Simulation summary

According to PBEsol, gallium incorporated on the silicon sublattice (Ga_{Si}) in ScZr₄TiSi₄ (scandium zirconium titanium silicide) [P4/m] (sublattice concentration 1/16) has a substitution energy E_sub of 0.82 eV. According to HSE06, thallium incorporated on the indium sublattice (Tl_{In}) in InPS₃Se [P1] (16.7% Tl doping) has a unit-cell parameter a of 5.825 Å, a cell length b of 5.938 Å, a lattice constant c of 6.149 Å, a mean distance between the dopant and its 4 nearest neighbours of 2.592 Å and a relative change in volume per atom of 0.444 %. According to HSEsol, aluminum incorporated on the zinc sublattice (Al_{Zn}) in MnZnTi₂O₆ (manganese zinc titanium oxide) [R3] (sublattice concentration 1/4) has a calculated widest band gap in the vicinity of the Fermi level of 2.549 eV, a calculated energy separation between the highest filled and lowest empty states of 0.000 eV and a largest on-site spin moment of 4.522 Bohr magnetons. According to r²SCAN+D3(BJ), VSn₂S₆ (vanadium tin sulfide) [R3̄] has a unit-cell parameter a of 6.227 Å, a lattice constant c of 17.16 Å, a ρ of 4.156 g/cm³, a ⟨dNN⟩ of 2.423 Å and an average interlayer spacing of 5.719 Å. At the PBEsol+DMFT level, a (110)-oriented surface of β-RbCrCl₃ (d_slab = 12.0 Å) (remark: not the ground state) shows a long-time d-shell moment in the paramagnet (maximum over sites) of 3.946 Bohr magnetons and a max. instantaneous d moment of 3.997 Bohr magnetons. According to HSE06, Fe5AgGe2 [P-4m2] (middle pair) (remark: doubtful: it includes the strain energy of another functional's geometry) has a pair interaction energy (negative = attractive) of 0.391 eV. At the r²SCAN level, a (112̄0)-oriented surface of Cd₃S₂Te [P3m1] (d_slab = 4.3 Å) shows an electron affinity χ of 3.52 eV. At the MACE-MPA-0 (machine-learned potential) level, IrRuRh₄Ni₂Al₈ [Imm2] shows a Voigt–Reuss–Hill shear modulus of 95.39 GPa, a Young's modulus (Voigt–Reuss–Hill average) of 246.9 GPa, a highest Γ-point phonon frequency of the simulation cell of 388.9 1/cm, an excess enthalpy over a mechanical mixture of Amm2 RuRh₂NiAl₄ and Amm2 IrRh₂NiAl₄ of -2.327 meV atom⁻¹, a polycrystalline Poisson's ratio ν (Hill average) of 0.294 and a polycrystalline P-wave velocity of 6.342 km/s. According to WC, a (100)-oriented surface of Sr₂Sb (strontium antimonide) [I4/mmm] (d_slab = 4.9 Å) has a calculated energy gap of 0.33 eV. At the HSE06 level, Ag₂InGaSeTe₃ [P1] shows a calculated energy gap of 1.07 eV. At the PBEsol level, bismuth incorporated on the tellurium sublattice (Bi_{Te}) in NiAs-type PdTe (sublattice concentration 1/16) shows a D(E) averaged from about 0.4 eV below to about 0.4 eV above EF of 0.483 states/eV per atom. At the r²SCAN+rVV10+SOC level, a sheet of Zr2TiS3Se3 [Cm] (1 layer) shows an IP of 5.91 eV.